DFT results

With LDA, we obtain for BaZn2As2 (P-3m1) (+2% biaxial strain in the (0001) plane) an energy relative to the unstrained cell of 6.932 meV/atom and a mean in-plane stress, positive in tension of 2.304 GPa.